Computed values

Within PBE, the (010) surface of TaNb (Cmmm) (4.6 Å film) is found to have a DOS within ~0.2 eV of EF of 1.314 states/eV per atom.
a NbC(101̄0) slab (P6₃/mmc, no. 194) (10.8 Å film) was studied in r²SCAN, where its DOS within ~0.2 eV of EF equals 0.449 states/eV per atom.
The (100) surface of NbSiAs (P4/nmm) (10.4 Å film) was studied in PBEsol, where its DOS within ~0.2 eV of EF equals 0.421 states/eV per atom.
An ultrathin sheet of HfSTe (P3m1, no. 156) (1 layer) was studied in rev-vdW-DF2 (remark: doubtful: the differences between the cells may be largely numerical noise or rounding), where its DOS within ~0.2 eV of EF equals 0.155 states/eV per atom.